Decohesion at a (100) layer of boron atoms substituting for nitrogen in titanium nitride (space group Fm3̄m, no. 225) (2.79 B per nm² or 1 per 4 primitive cells of the plane, neutral cell, cut between atomic planes 2.12 Å apart, with Ti and N outermost on both sides) was studied in RPBE on rescaled r2SCAN geometries (remark: not checked against measurements), where its change in work of separation per B solute atom vs. the undoped crystal, without surface relaxation equals 0.24 eV, its maximum traction under rigid separation (estimated at the r2SCAN peak-traction opening) equals 26.7 GPa and its relative change in cohesive strength vs. the pure crystal (estimated at the r2SCAN peak-stress separation) equals -0.9 %.